{"formula": "zinc-blende BP", "sg": "F-43m", "case": "neutral native B interstitial (B_{i}), B-rich environment, 54 atoms per supercell", "xc": "r²SCAN", "formation energy E_f [eV]": 6.02}
{"formula": "NbMo(110) slab", "sg": "I41/amd", "case": "9.0 Å thick", "xc": "DFT-LDA", "⟨dNN⟩ [Å]": 2.639, "film thickness t from the outermost nuclear positions [Å]": 6.681, "shortest interatomic distance [Å]": 2.603}
{"formula": "ZrTiN2", "sg": "P-6m2", "case": "(11-20) surface, 4.6 Å film", "xc": "PW91", "density of states within about 0.2 eV of the Fermi energy [states/eV per atom]": 0.673}
{"formula": "CuAu-type NiPt", "xc": "GGA-PBE", "remark": "doubtful: it includes the strain energy of another functional's geometry", "alloy formation energy referenced to the Fm-3m phases of nickel and platinum [meV atom⁻¹]": -92.43}
{"formula": "ordered Hf0.75Zr0.25Se2", "sg": "P-3m1", "xc": "PBE+D3(BJ)", "B0 [GPa]": 37}
{"formula": "ZrS(10-10) slab", "sg": "P63/mmc", "case": "5.8 Å thick", "xc": "r2SCAN+SOC", "electron work function [eV]": 3.40}
{"formula": "VCoSi(100) slab", "sg": "Pnma", "case": "8.8 Å thick", "xc": "GGA-PBEsol", "⟨dNN⟩ [Å]": 2.306, "film thickness t from the outermost nuclear positions [Å]": 8.618, "shortest interatomic distance [Å]": 2.209}
{"formula": "VNbO4", "sg": "I-4m2", "case": "(100) surface, 5.8 Å film", "xc": "GGA-PBEsol", "surface formation energy [J/m^2]": 0.81}
{"formula": "fluorite-type Al2Cu", "sg": "Fm-3m", "case": "(110) surface, 8.2 Å film", "xc": "GGA-PBE", "remark": "doubtful", "density of states within about 0.2 eV of the Fermi energy [states/eV per atom]": 0.538}
{"formula": "Zn2InAl3O8", "sg": "Cm", "case": "neutral Zn interstitial, 28-atom cell, from the pure elements", "xc": "GGA-PBEsol", "remark": "doubtful: it includes the strain energy of another functional's geometry", "formation energy E_f [eV]": 4.07}
{"formula": "ZrSnS4", "sg": "P2/m", "case": "ultrathin sheet, 1-layer", "xc": "r2SCAN+D3(BJ)", "IP [eV]": 6.90}
{"formula": "WB4", "sg": "Immm", "case": "at a (001) biaxial strain of +1.5%", "xc": "GGA-PBEsol", "density of states within about 0.4 eV of the Fermi energy [states/eV per atom]": 0.104}